First-principles data

Within r2SCAN + transition-state theory with r2SCAN vibrations, the aluminum self-interstitial in orthorhombic HfAl intermetallic (Cmcm) (remark: this method missed its lab check on diffusion in compounds) is found to have a log10 Dd ∥ a (defect diffusivity in cm²/s, T = 300 °C) of -4.8.
AlMe2Cl adsorbed on hydroxylated tetragonal SrTiO3(001), SrO-ended, with 3.3 OH that bridge two Sr and 3.3 lattice OH per nm² (molecular adsorbate, areal density 0.83 nm⁻²) was studied in rev-vdW-DF2//r2SCAN+rVV10 (remark: not checked against measurements; partly dissociated, with a bond stretched by over 18%; the real surface's reconstruction is left out; counts from the monomer, though the vapour can be largely dimers; the surface is metastable, as it has a lower form), where its E_slab+ads − E_slab − E_ads,free equals -2.70 eV.